First-principles data

r²SCAN+rVV10 gives ClH₈N₄P (#60) an elastic constant C44 of 5.9 GPa, an elastic constant C55 of 12.8 GPa and an elastic constant C66 of 3.4 GPa.

r²SCAN+rVV10 gives C₄H₈Br₂CdO₄Pb₂ (#2) an elastic constant C11 of 28.6 GPa, an elastic constant C12 of 10.3 GPa, an elastic constant C13 of 13.6 GPa, an elastic constant C22 of 29.2 GPa, an elastic constant C23 of 10.9 GPa and an elastic constant C33 of 65.5 GPa.

DFT (r2SCAN) predicts that Al₄PtSr (#63) has an elastic constant C11 of 169 GPa, an elastic constant C12 of 28.9 GPa, an elastic constant C13 of 63.3 GPa, an elastic constant C22 of 138 GPa, an elastic constant C23 of 35.9 GPa and an elastic constant C33 of 121 GPa.

DFT (r2SCAN) gives Al₂Ca₂MgO₁₂Si₃ (#1) an elastic constant C44 of 73.3 GPa, an elastic constant C55 of 83.2 GPa, an elastic constant C66 of 76.4 GPa, an elastic constant C14 of 5.5 GPa, an elastic constant C15 of -19.7 GPa and an elastic constant C16 of -24.4 GPa.

r²SCAN+rVV10 gives C₁₅H₉BF₂O₃ (#2) an elastic constant C45 of 2.1 GPa, an elastic constant C46 of -4.1 GPa and an elastic constant C56 of -1.6 GPa.

DFT (r2SCAN) gives Ga₃Ni₄Y₂Zn (#115) an elastic constant C11 of 141 GPa, an elastic constant C12 of 90.8 GPa, an elastic constant C13 of 118 GPa, an elastic constant C33 of 139 GPa, an elastic constant C44 of 50.4 GPa and an elastic constant C66 of 41.8 GPa.

DFT (r2SCAN) gives GdMg₃ (#225) an elastic constant C11 of 61.9 GPa, an elastic constant C12 of 31.1 GPa and an elastic constant C44 of 44.3 GPa.

DFT (r2SCAN) gives Ca4Al5 (P63/mmc) an elastic constant C11 of 96.0 GPa, an elastic constant C12 of 20.5 GPa, an elastic constant C13 of 23.2 GPa, an elastic constant C33 of 69.8 GPa and an elastic constant C44 of 19.7 GPa.

r²SCAN+U gives YCr2MoO6 (R3) an elastic constant C11 of 319 GPa, an elastic constant C12 of 168 GPa, an elastic constant C13 of 132 GPa, an elastic constant C33 of 214 GPa, an elastic constant C44 of 101 GPa and an elastic constant C14 of -8.3 GPa.

DFT (r2SCAN) gives Cu₄Ga₂ScZr (#187) an elastic constant C11 of 222 GPa, an elastic constant C12 of 93.7 GPa, an elastic constant C13 of 70.0 GPa, an elastic constant C33 of 220 GPa and an elastic constant C44 of 54.9 GPa.

DFT (r2SCAN) predicts that N₁₀Sc₅Zr₄ (#12) has an elastic constant C11 of 396 GPa, an elastic constant C12 of 123 GPa, an elastic constant C13 of 101 GPa, an elastic constant C22 of 429 GPa, an elastic constant C23 of 127 GPa and an elastic constant C33 of 417 GPa.

DFT (r2SCAN) predicts that CuO₆PdY₂ (#14) (remark: elastically unstable) has an elastic constant C11 of 254 GPa, an elastic constant C12 of 147 GPa, an elastic constant C13 of 121 GPa, an elastic constant C22 of 284 GPa, an elastic constant C23 of 151 GPa and an elastic constant C33 of 320 GPa.